Simulation summary

compound; symmetry; system; functional; remark; result
ullmannite-type BiIrS; -; (1 0 0) slab, BiS-terminated, with Ir beneath; DFT (r2SCAN); -; "occupied surface-state energy relative to the VBM 0.26 eV; surface LUMO depth below the bulk conduction band minimum 0.27 eV; mean tensile surface stress (τ11 + τ22)/2 0.1 N/m"
Ba4GeS8Si; Pmc21, orthorhombic; (0 1 0) slab, Ba-terminated, with 2 S beneath, from the bulk band edges; r2SCAN+rVV10; -; electron affinity 1.9 eV
AsRh2SbTi2; Pm, monoclinic; titanium vacancy defect (v_Ti), Wyckoff 1b, (x, y, z) = (0.63, 0.5, 0.88); r2SCAN with HSE06 band edges; further charges may be stable; "(+/2+) level relative to the valence band maximum 0.31 eV; (+/2+) level's depth below the conduction band minimum 1.19 eV; (0/+) level relative to the valence band maximum 0.39 eV; donor ionization energy (0/+) 1.11 eV; acceptor ionization energy (-/0) 0.45 eV; (-/0) level's depth below the conduction band minimum 1.05 eV"
Ba2Mg17; R-3m; (10-11) surface, ending in Mg over BaMg2; DFT (r2SCAN); -; electron work function 3.3 eV